Simulation summary

## cubic zinc-blende AlN with Zr substituted on 12.5% of the cation sites and 4.17% of the cation sites left vacant for charge compensation, fully relaxed, single Al40Zr6N48 SQS
r2SCAN+rVV10 results
effective coordination number of Al: 4.0
mean bond length of aluminum atoms: 1.895 angstrom
effective coordination number of Zr: 3.9
mean bond length of zirconium atoms: 2.072 angstrom
effective coordination number of N: 3.7
mean bond length of nitrogen atoms: 1.908 angstrom

## tetragonal (P42/nmc) HfO2 with Al on 3.12% of the cation sites, Sc on 3.12% of the cation sites and compensating vacancies on 1.56% of the O sites, stress-free, one quasi-random Hf30AlScO63 cell
r2SCAN+rVV10 results
remark: the tetragonal cell is distorted, and is tetragonal only on average
effective coordination number of Al: 4.0
mean bond length of aluminum atoms: 1.770 angstrom
effective coordination number of Hf: 6.7
mean bond length of hafnium atoms: 2.132 angstrom
effective coordination number of Sc: 5.9
mean bond length of scandium atoms: 2.127 angstrom

## polar orthorhombic (Pca21) Hf0.5Zr0.5O2 with Al on 6.25% of the cation sites and compensating vacancies on 1.56% of the O sites, (001) film at +2% biaxial strain, one quasi-random Hf15Zr15Al2O63 cell
r2SCAN+rVV10 results
effective coordination number of Al: 4.8
mean bond length of aluminum atoms: 1.894 angstrom
effective coordination number of Hf: 6.4
mean bond length of hafnium atoms: 2.130 angstrom
effective coordination number of Zr: 6.3
mean bond length of zirconium atoms: 2.142 angstrom

## wurtzite AlN with Be on 25% of the cation sites and Hf on 25% of the cation sites, stress-free, one quasi-random Al24Be12Hf12N48 cell
r2SCAN+rVV10 results
effective coordination number of Al: 3.9
mean bond length of aluminum atoms: 1.894 angstrom
effective coordination number of Be: 3.3
mean bond length of beryllium atoms: 1.757 angstrom
effective coordination number of Hf: 4.2
mean bond length of hafnium atoms: 2.064 angstrom

## layered hexagonal (held flat) AlN with Sc on 8.33% of the cation sites, stress-free, one quasi-random Al44Sc4N48 cell
r2SCAN+rVV10 results
effective coordination number of Al: 4.7
mean bond length of aluminum atoms: 1.953 angstrom
effective coordination number of Sc: 4.9
mean bond length of scandium atoms: 2.088 angstrom
effective coordination number of N: 4.7
mean bond length of nitrogen atoms: 1.961 angstrom

## halite-type AlN with gadolinium replacing 8.33% of the host cations, fully relaxed, single Al44Gd4N48 SQS
r2SCAN+rVV10 results
effective coordination number of Al: 5.7
mean bond length of aluminum atoms: 2.040 angstrom
effective coordination number of Gd: 6.0
mean bond length of gadolinium atoms: 2.267 angstrom
effective coordination number of N: 5.6
mean bond length of nitrogen atoms: 2.051 angstrom

## Al0.75Sc0.25N in the flat-layer P6_3/mmc-type hexagonal structure (planarity imposed), 16.7% of cation sites occupied by Y, epitaxially strained to the (0001) plane of the wurtzite phase at +2% biaxial strain, single Al28Sc12Y8N48 SQS
r2SCAN+rVV10 results
effective coordination number of Al: 3.7
mean bond length of aluminum atoms: 1.923 angstrom
effective coordination number of Y: 4.6
mean bond length of yttrium atoms: 2.214 angstrom
effective coordination number of Sc: 4.5
mean bond length of scandium atoms: 2.096 angstrom

## wurtzite AlN with La on 16.7% of the cation sites, (0001) film at +2% biaxial strain, one quasi-random Al40La8N48 cell
r2SCAN+rVV10 results
effective coordination number of Al: 3.9
mean bond length of aluminum atoms: 1.932 angstrom
effective coordination number of La: 4.2
mean bond length of lanthanum atoms: 2.361 angstrom
effective coordination number of N: 3.5
mean bond length of nitrogen atoms: 1.943 angstrom